Computed values

O vacancy near the interface of amorphous Al2O3 on cubic bixbyite In2O3(001), 4.8 Å into the bixbyite In2O3 from interface 2, total charge 0, reaction: the O vacancy + H2 → 2 H on its cations | r2SCAN meta-GGA (remark: one path at one site in one model; only H's modes are counted; not checked against measurements) | zero-point correction to the forward barrier (with hydrogen) -0.146 eV | zero-point correction to the forward barrier (with deuterium) -0.103 eV | zero-point correction to the reverse barrier (with hydrogen) -0.058 eV | zero-point correction to the reverse barrier (with deuterium) -0.041 eV | zero-point correction to the reaction energy (with hydrogen) -0.089 eV | zero-point correction to the reaction energy (with deuterium) -0.063 eV
dangling bond on a silicon atom with two nitrogen and one oxygen nearest neighbors, in the vicinity of the Si2N2O/Si(001) interface, 3.5 Å into the amorphous Si2N2O from interface 1, total charge +1, reaction: among the atoms of Si-H + H on an anion, a step that breaks O-H and forms H-H | r2SCAN meta-GGA (remark: one path at one site in one model; a more direct path may be much lower; the H2 is bound to the site; the end was held apart, and is no minimum; a doubtful saddle; no saddle lies above both ends; only H's modes are counted; not checked against measurements) | zero-point correction to the forward barrier (with hydrogen) -0.099 eV | zero-point correction to the forward barrier (with deuterium) -0.070 eV | zero-point correction to the reverse barrier (with hydrogen) 0.000 eV | zero-point correction to the reverse barrier (with deuterium) 0.000 eV | zero-point correction to the reaction energy (with hydrogen) -0.099 eV | zero-point correction to the reaction energy (with deuterium) -0.070 eV
Si dangling bond (backed by two O and one Ge) near the interface of SiO2 on Ge(001), 1.1 Å into the amorphous SiO2 from interface 2, total charge 0, reaction: Si-H → bare Si + H in a nearby bond | r2SCAN meta-GGA (remark: one path at one site in one model; a route with other bond changes is lower; only H's modes are counted, with one too many at the saddle; the same calculation in HSE06 missed its lab check) | zero-point correction to the forward barrier (with hydrogen) -0.102 eV | zero-point correction to the forward barrier (with deuterium) -0.072 eV | zero-point correction to the reverse barrier (with hydrogen) -0.043 eV | zero-point correction to the reverse barrier (with deuterium) -0.030 eV | zero-point correction to the reaction energy (with hydrogen) -0.059 eV | zero-point correction to the reaction energy (with deuterium) -0.042 eV
regular silicon-silicon bond near the interface of SiO2 on Si(001), 0.2 Å into the amorphous SiO2 from interface 2, total charge 0, reaction: Si-Si + HCl → Si-Cl + H-Si | r2SCAN meta-GGA (remark: one path at one site in one model; an end point may not be fully relaxed; more than one step, with one saddle converged; the path dips below its end; only H's modes are counted; not checked against measurements) | zero-point correction to the forward barrier (with hydrogen) -0.097 eV | zero-point correction to the forward barrier (with deuterium) -0.069 eV | zero-point correction to the reverse barrier (with hydrogen) -0.110 eV | zero-point correction to the reverse barrier (with deuterium) -0.078 eV | zero-point correction to the reaction energy (with hydrogen) 0.013 eV | zero-point correction to the reaction energy (with deuterium) 0.009 eV
an O vacancy near the interface of amorphous HfO2 on amorphous InGaZnO4, 1.5 Å into the amorphous HfO2 from interface 2, total charge +2, reaction: among the atoms of H in the O vacancy + H on a nearby anion, a step that breaks Hf-O, Hf-O, Hf-O and O-H and forms Hf-O, Hf-O and O-H | r2SCAN meta-GGA (remark: one path at one site in one model; a more direct path may be much lower; only H's modes are counted, with one too many at the saddle; not checked against measurements) | zero-point correction to the forward barrier (with hydrogen) -0.074 eV | zero-point correction to the forward barrier (with deuterium) -0.053 eV | zero-point correction to the reverse barrier (with hydrogen) -0.072 eV | zero-point correction to the reverse barrier (with deuterium) -0.051 eV | zero-point correction to the reaction energy (with hydrogen) -0.002 eV | zero-point correction to the reaction energy (with deuterium) -0.002 eV
near-interface N dangling bond back-bonded to two Si for Si3N4 on polar GaN faces, 2.4 Å into the amorphous Si3N4 from interface 2, the N face, (000-1), of GaN against Si3N4, total charge +1, reaction: N-H + H on an anion → bare N + H2 | r2SCAN meta-GGA (remark: one path at one site in one model; a lower spin state wasn't relaxed; only H's modes are counted; not checked against measurements) | zero-point correction to the forward barrier (with hydrogen) -0.331 eV | zero-point correction to the forward barrier (with deuterium) -0.234 eV | zero-point correction to the reverse barrier (with hydrogen) -0.102 eV | zero-point correction to the reverse barrier (with deuterium) -0.072 eV | zero-point correction to the reaction energy (with hydrogen) -0.229 eV | zero-point correction to the reaction energy (with deuterium) -0.162 eV
Si DB (back bonds: 2 Ge, 1 O) near the HfO2/SiO2/Si0.75Ge0.25(001) interface (Si0.75Ge0.25 pseudomorphic to Si), 0.4 Å into the Si0.75Ge0.25 from interface 4, the lower (001) face of Si0.75Ge0.25 against SiO2, total charge 0, reaction: Si-H → bare Si + H on a nearby anion | r2SCAN meta-GGA (remark: one path at one site in one model; the end is hardly a minimum; the products have a lower arrangement; only H's modes are counted, with one too many at the saddle; the same calculation in HSE06 missed its lab check) | zero-point correction to the forward barrier (with hydrogen) -0.030 eV | zero-point correction to the forward barrier (with deuterium) -0.021 eV | zero-point correction to the reverse barrier (with hydrogen) -0.064 eV | zero-point correction to the reverse barrier (with deuterium) -0.045 eV | zero-point correction to the reaction energy (with hydrogen) 0.034 eV | zero-point correction to the reaction energy (with deuterium) 0.024 eV
V_O near the a-Al2O3/a-In3GaZn2O8 interface, 1.4 Å into the amorphous Al2O3 from interface 2, total charge +2, reaction: H in the O vacancy + H on a nearby anion → the vacancy + H2 | r2SCAN meta-GGA (remark: one path at one site in one model; the reactants have a lower arrangement; the products have a lower arrangement; only H's modes are counted, with one too many at the saddle; not checked against measurements) | zero-point correction to the forward barrier (with hydrogen) -0.107 eV | zero-point correction to the forward barrier (with deuterium) -0.076 eV | zero-point correction to the reverse barrier (with hydrogen) 0.017 eV | zero-point correction to the reverse barrier (with deuterium) 0.012 eV | zero-point correction to the reaction energy (with hydrogen) -0.124 eV | zero-point correction to the reaction energy (with deuterium) -0.088 eV
regular C-C bond near the interface of SiO2 with the (0001) and (000-1) faces of 4H-SiC (model 4), 1.1 Å into the 4H-SiC from interface 1, the Si face, (0001), of 4H-SiC against SiO2, total charge +1, reaction: among the atoms of C-H-C, a step that breaks C-H and forms C-C and O-H | r2SCAN meta-GGA (remark: one path at one site in one model; a more direct path may be much lower; the products have a lower arrangement; only H's modes are counted; not checked against measurements) | zero-point correction to the forward barrier (with hydrogen) -0.106 eV | zero-point correction to the forward barrier (with deuterium) -0.075 eV | zero-point correction to the reverse barrier (with hydrogen) -0.146 eV | zero-point correction to the reverse barrier (with deuterium) -0.104 eV | zero-point correction to the reaction energy (with hydrogen) 0.041 eV | zero-point correction to the reaction energy (with deuterium) 0.029 eV
regular germanium-germanium bond near the interface of GeO2 on Ge(001), 1.1 Å into the Ge from interface 1, total charge 0, reaction: Ge-Ge + H2 → Ge-H + H-Ge | r2SCAN meta-GGA (remark: one path at one site in one model; the reactants have a lower arrangement; only H's modes are counted; not checked against measurements) | zero-point correction to the forward barrier (with hydrogen) -0.092 eV | zero-point correction to the forward barrier (with deuterium) -0.065 eV | zero-point correction to the reverse barrier (with hydrogen) -0.120 eV | zero-point correction to the reverse barrier (with deuterium) -0.085 eV | zero-point correction to the reaction energy (with hydrogen) 0.028 eV | zero-point correction to the reaction energy (with deuterium) 0.020 eV
an O vacancy near the interface of amorphous HfO2 on amorphous In3GaZn2O8, 0.5 Å into the amorphous In3GaZn2O8 from interface 2, total charge +1, reaction: H in the O vacancy → the vacancy + H on a nearby anion | r2SCAN meta-GGA (remark: one path at one site in one model; may include a change elsewhere in the stack; the products have a lower arrangement; only H's modes are counted; not checked against measurements) | zero-point correction to the forward barrier (with hydrogen) -0.053 eV | zero-point correction to the forward barrier (with deuterium) -0.037 eV | zero-point correction to the reverse barrier (with hydrogen) -0.153 eV | zero-point correction to the reverse barrier (with deuterium) -0.108 eV | zero-point correction to the reaction energy (with hydrogen) 0.100 eV | zero-point correction to the reaction energy (with deuterium) 0.071 eV
V_O near the a-SiO2/a-InGaZnO4 interface, 2.2 Å into the amorphous InGaZnO4 from interface 2, total charge +2, reaction: H in the O vacancy + H on a nearby anion → the vacancy + H2 | r2SCAN meta-GGA (remark: one path at one site in one model; the reactants have a lower arrangement; only H's modes are counted; not checked against measurements) | zero-point correction to the forward barrier (with hydrogen) -0.100 eV | zero-point correction to the forward barrier (with deuterium) -0.071 eV | zero-point correction to the reverse barrier (with hydrogen) -0.018 eV | zero-point correction to the reverse barrier (with deuterium) -0.013 eV | zero-point correction to the reaction energy (with hydrogen) -0.082 eV | zero-point correction to the reaction energy (with deuterium) -0.058 eV
V_O near the a-HfO2/a-InGaZn4O7 interface, 5.4 Å into the amorphous HfO2 from interface 1, total charge +2, reaction: H in the O vacancy + H on a nearby anion → the vacancy + H2 | r2SCAN meta-GGA (remark: one path at one site in one model; only H's modes are counted, with one too many at the saddle; not checked against measurements) | zero-point correction to the forward barrier (with hydrogen) -0.108 eV | zero-point correction to the forward barrier (with deuterium) -0.077 eV | zero-point correction to the reverse barrier (with hydrogen) -0.057 eV | zero-point correction to the reverse barrier (with deuterium) -0.040 eV | zero-point correction to the reaction energy (with hydrogen) -0.051 eV | zero-point correction to the reaction energy (with deuterium) -0.036 eV
Si dangling bond with back-bonds to two Si and one O near the interface between SiO2 and Si0.75Ge0.25(001) pseudomorphic to Si, 0.7 Å into the Si0.75Ge0.25 from interface 2, total charge 0, reaction: Si-H + H′2 → Si-H′ + HH′ | r2SCAN meta-GGA (remark: one path at one site in one model; the products have a lower arrangement; only H's modes are counted; the same calculation in HSE06 missed its lab check) | zero-point correction to the forward barrier (with hydrogen) -0.073 eV | zero-point correction to the forward barrier (with deuterium) -0.052 eV | zero-point correction to the reverse barrier (with hydrogen) -0.054 eV | zero-point correction to the reverse barrier (with deuterium) -0.039 eV | zero-point correction to the reaction energy (with hydrogen) -0.019 eV | zero-point correction to the reaction energy (with deuterium) -0.013 eV
Si_2O≡Si dangling bond near the interface in Si(001)/SiO2/HfO2, 0.5 Å into the Si from interface 4, the lower (001) face of Si against SiO2, total charge 0, reaction: Si• + H2 → Si-H + H | r2SCAN meta-GGA (remark: one path at one site in one model; the released atom ends up bonded, not free; only H's modes are counted; the same calculation in HSE06 missed its lab check) | zero-point correction to the forward barrier (with hydrogen) -0.151 eV | zero-point correction to the forward barrier (with deuterium) -0.107 eV | zero-point correction to the reverse barrier (with hydrogen) -0.165 eV | zero-point correction to the reverse barrier (with deuterium) -0.117 eV | zero-point correction to the reaction energy (with hydrogen) 0.014 eV | zero-point correction to the reaction energy (with deuterium) 0.010 eV
dangling bond on a silicon atom with two nitrogen and one oxygen nearest neighbors, in the vicinity of the Si4O5N2/Si(001) interface, 1.9 Å into the amorphous Si4O5N2 from interface 1, total charge 0, reaction: Si-H + NH3 → Si-NH2 + H2 | r2SCAN meta-GGA (remark: one path at one site in one model; a route with other bond changes is lower; an end point may not be fully relaxed; more than one step, with one saddle converged; the path dips below its start; only H's modes are counted; not checked against measurements) | zero-point correction to the forward barrier (with hydrogen) -0.178 eV | zero-point correction to the forward barrier (with deuterium) -0.126 eV | zero-point correction to the reverse barrier (with hydrogen) 0.065 eV | zero-point correction to the reverse barrier (with deuterium) 0.046 eV | zero-point correction to the reaction energy (with hydrogen) -0.243 eV | zero-point correction to the reaction energy (with deuterium) -0.172 eV